First-principles data

formula, space group, system, functional, lattice parameter a [Å], avg. dopant–NN distance (4 neighbors) [Å], relative change in volume per atom [%]
gamma-Ge3N4, Fd-3m, "S substituting for N, 1 in 16", GGA-PBEsol, 8.365, 2.316, 4.960